DFT results

ferroelectric orthorhombic zirconia, Na interstitial / r2SCAN with HSE06 band edges + a polaron self-interaction correction (remark: the carriers may be the host's own; a lower state may be missing; such peaks were too low in GaN) / emission peak if radiative (hole capture at charge 0) 3.87 eV
gas-phase reaction IrF4 → IrF3 + F / a collision-limit estimate on CCSD(T)//PBE0-D3(BJ) with Lindemann falloff (remark: not checked against measurements; the program warned about an electronic state) / log10 of an upper bound on the rate constant in s⁻¹ (300 °C, in 100 Pa of N2) -18.1
a-SiO2 functionalized with OH at 4.1 groups/nm², C atom (in C12H33HfN4; bonded to 3 H and N; C-N 1.44 Å; one of 3 alike) of reacted Hf(NEtMe)4 (turned into C12H33HfN4 (with H from the slab, on O)), areal coverage of 0.69 per square nanometer / PBEsol ΔSCF on r2SCAN+rVV10 geometries (remark: its lab check passed, but had no case like this; one small patch, and a learned potential made the glass; the surface is metastable, as it has a lower form; other products may be lower) / core-level C 1s binding energy (from the vacuum level of the adsorbate-free surface, calibrated to one measured line) 289.98 eV
amorphous In-Ga-Zn oxide (In:Ga:Zn = 3:1:2), O atom (bonded to 3 In and 1 Zn; 3.92 Å from the defect) at interstitial H (charge +1; as a hydroxyl; nearest metals Zn at 2.4 Å, In at 2.5 Å, In at 2.7 Å, Ga at 3.0 Å and In at 3.0 Å) / r2SCAN (remark: such values missed their lab check; a learned potential made the glass) / quadrupole coupling C_Q of ¹⁷O -2.59 MHz / field-gradient asymmetry η 0.42
amorphous In-Ga-Zn oxide (In:Ga:Zn = 1:2:1), Zn atom (bonded to 3 O; to 4 O without the defect; 2.06 Å from the defect) at an O vacancy holding two H (charge +2; as one H on metal and a hydroxyl; the missing O was bonded to 1 Ga and 3 Zn; nearest metals Zn at 1.8 Å, Zn at 1.9 Å, Zn at 2.1 Å, Ga at 2.4 Å and In at 3.4 Å) / r2SCAN (remark: such values missed their lab check; a learned potential made the glass; the sign means little, as η is near 1) / quadrupole coupling C_Q of ⁶⁷Zn 39.8 MHz / field-gradient asymmetry η 0.99
gas-phase reaction Ru(EtCp)(dmpd) → Ru(EtCp) + dmpd, dmpd: 2,4-dimethylpentadienyl / RPBE//PBE0-D3(BJ) (remark: not checked against measurements) / reaction enthalpy at 298 K 412.6 kJ/mol
Cp(ads) → cyclo[CCHCHCHCH](ads) + H(ads) on Al3Sc(111) (Al/Sc termination) / harmonic transition-state theory on r2SCAN+rVV10//rev-vdW-DF2 (remark: the same calculation in rev-vdW-DF2 missed its lab check on barriers) / log10 of the forward rate constant in s⁻¹ (200 °C) -2.7 / log10 of the forward rate constant in s⁻¹ (300 °C) 0.0 / log10 of the forward rate constant in s⁻¹ (400 °C) 1.9 / log10 of the backward rate constant in s⁻¹ (300 °C, per site at unit coverages) -0.1
excess Ru atom in non-crystalline AlN, q = +4 e, Fermi level in mid-gap, arithmetic mean over the global-minimum sites of the cells / r2SCAN+rVV10 on r2SCAN geometries (remark: not checked against measurements; a learned potential made the glass) / solution energy (against bulk Ru) 7.18 eV / solution energy (against a free Ru atom) 0.51 eV
O replacing N at the 180° (21-30) DW in wurtzite-phase AlN, inversion domain boundary (IDB*) stepping via migration of its kinks, kink spacing 2½ cells, +2% biaxial strain normal to the polar axis, q = +1, 82 Å² of wall per defect / r2SCAN on r2SCAN+rVV10 geometries (remark: not checked against measurements; uncorrected for its images' field, which can attract the wall) / barrier for the wall to step through the defect (easier direction) 0.696 eV / barrier for the wall to step through the defect (harder direction) 0.697 eV / highest overall climb for the wall to pass the defect (easier direction) 0.963 eV / highest overall climb for the wall to pass the defect (harder direction) 1.020 eV
SiMe2(NMe2)2 adsorbed on hydroxylated anatase TiO2(001), with 4.7 terminal OH per nm², coverage 0.78 per nm², intact / HSE06-D3//r2SCAN+rVV10 (remark: not checked against measurements; the real surface's reconstruction is left out; at best metastable, as a reacted form is lower in r2SCAN+rVV10) / adsorption energy (negative if bound) -1.08 eV
a-InGaZnO4, reaction Ga-O + H2 → Ga-H + H-O of one molecule with one Ga-O bond, single site chosen for a low-energy product: bond length 1.84 Å, Ga under attack bound to 4 O, departing O bound to 2 Ga and 1 Zn with angles of 89° and 96° to that bond / transition-state theory on r2SCAN+rVV10 (remark: not checked against measurements; a learned potential made the glass; may be several orders of magnitude too high; the search is unsure in glasses with a metal; reducing the cations instead may be far more favourable; leaves out any barrier to the bond's final parting; no tunnelling or back reaction) / log10 of the rate constant in s⁻¹ (once the molecule is beside the bond, 25 °C) 3.3 / log10 of the rate per bond in s⁻¹ (in equilibrium with the gas at 1 bar, 25 °C) -20.7
Al,Nb-codoped polar orthorhombic HfO2 (Pca2₁) with 6.25% Al and 6.25% Nb on the cation sites, mechanically free, single Hf28Al2Nb2O64 SQS, monodomain, long axis as 1, polarization as 3, sign of P taken from the fluorite reference / PBEsol (remark: not checked against measurements) / elastic constant C11 335 GPa / elastic constant C22 384 GPa / elastic constant C33 384 GPa / elastic constant C23 128 GPa / elastic constant C13 98 GPa / elastic constant C12 128 GPa
O vacancy occupied by a single H atom in amorphous In-Ga-Zn-O (In:Ga:Zn = 1:3:2), site-averaged / HISS + transition-state theory with r2SCAN prefactors (remark: a learned potential made the glass; not checked against measurements) / log10 of the lowest-barrier hop's rate per second (charge +1, H moves among the metals, at 100 °C) -11.6 / log10 of the lowest-barrier hop's rate per second (charge +1, H moves among the metals, at 250 °C) -4.4 / log10 of the lowest-barrier hop's rate per second (charge +1, H moves among the metals, at 400 °C) -0.4
Al_5/ML-WS2 (ML = monolayer), lowest-energy structure found, unreacted with the surface / PBEsol (remark: the same calculation in r2SCAN+rVV10 missed its lab check; a larger cell may hold a lower, longer shape) / binding energy per atom against isolated adatoms (positive if bound) 0.95 eV / energy to detach one atom as an isolated adatom 1.22 eV / energy per atom relative to the bulk metal 1.54 eV / binding energy per atom against free atoms (positive if bound) 2.27 eV / energy to split into adsorbed clusters of 3 and 2 atoms 2.52 eV
reaction AlCl2* + NiCl2* → AlCl3* + NiCl* on the Al/Ni-terminated NiAl(110) surface / harmonic transition-state theory on r2SCAN+rVV10//rev-vdW-DF2 (remark: the same calculation in rev-vdW-DF2 missed its lab check on barriers; the saddle is only one stage's, and another may be higher; DFT didn't follow the whole path) / log10 of the forward rate constant in s⁻¹ (200 °C, per site at unit coverages) 7.9 / log10 of the forward rate constant in s⁻¹ (300 °C, per site at unit coverages) 8.6 / log10 of the forward rate constant in s⁻¹ (400 °C, per site at unit coverages) 9.1 / log10 of the backward rate constant in s⁻¹ (300 °C, per site at unit coverages) 8.8
H2(ads) + F(ads) → HF(ads) + H(ads) on Si-terminated tetragonal WSi2(112) / harmonic transition-state theory on RPBE//rev-vdW-DF2 / log10 of the forward rate constant in s⁻¹ (200 °C, per site at unit coverages) -9.8 / log10 of the forward rate constant in s⁻¹ (300 °C, per site at unit coverages) -6.5 / log10 of the forward rate constant in s⁻¹ (400 °C, per site at unit coverages) -4.2 / log10 of the backward rate constant in s⁻¹ (300 °C, per site at unit coverages) 4.4